Computed values

r2SCAN with HSE06 band edges + a polaron self-interaction correction gives a Na-on-B substitution (NaB) in BN (F-43m, no. 216) (best-case growth conditions for incorporation, μ_Na = -0.07 eV and μ_B = -1.6 eV with the elemental standard states as zero) (remark: not converged with the cell's size; not checked against measurements) a formation energy with Fermi level at valence band top (charge -1) of 11.27 eV.